DFT results

amorphous Ge32As16Se52
functional: r²SCAN with HSE06's shift
remark: a learned potential made the glass; this method failed a lab check: Tauc gap, between like materials
calculated optical band gap Eg from the Tauc plot: 1.20 eV

Si0.5Al0.4B0.1O0.987N0.509 glass
functional: r²SCAN+rVV10
remark: a learned potential made the glass
gravimetric density: 2.746 g/cm^3
Young's modulus E: 143 GPa
average cation coordination number: 4.00
avg. bond length: 1.725 Å
ΔE_form: -2.28 eV per atom

In18Te69Se13 glass
functional: r²SCAN+rVV10
remark: a learned potential made the glass
gravimetric density: 5.741 g/cm^3
Young's modulus E: 22.4 GPa
CN_avg: 2.86
avg. bond length: 2.820 Å
ΔE_form: -0.123 eV per atom

amorphous Hf52Ta43Zr5 oxide
functional: r²SCAN+rVV10
remark: a learned potential made the glass
gravimetric density: 8.621 g/cm^3
Young's modulus E: 131 GPa
average cation coordination number: 6.27
avg. bond length: 2.061 Å
ΔE_form: -3.40 eV per atom

(ZnO)0.83(Ga2O3)0.064(WO3)0.106 glass
functional: r²SCAN+rVV10
remark: a learned potential made the glass
gravimetric density: 5.860 g/cm^3
Young's modulus E: 84.6 GPa
average cation coordination number: 4.41
avg. bond length: 1.963 Å
ΔE_form: -1.74 eV per atom

(TiO2)0.462(Nb2O5)0.2(Ta2O5)0.185(Bi2O3)0.154 glass
functional: r²SCAN with HSE06's shift
remark: a learned potential made the glass
calculated optical band gap Eg from the Tauc plot: 3.99 eV
index of refraction at 633 nm: 2.246

(MgO)0.424(SiO2)0.364(B2O3)0.164(Al2O3)0.048 glass
functional: r²SCAN+rVV10
remark: a learned potential made the glass
gravimetric density: 2.584 g/cm^3
Young's modulus E: 78.7 GPa
average cation coordination number: 4.08
avg. bond length: 1.762 Å
ΔE_form: -2.88 eV per atom

amorphous Ge14Se48Te38
functional: r²SCAN+rVV10
remark: a learned potential made the glass
gravimetric density: 4.880 g/cm^3
Young's modulus E: 17.0 GPa
CN_avg: 2.37
avg. bond length: 2.537 Å
ΔE_form: -0.0252 eV per atom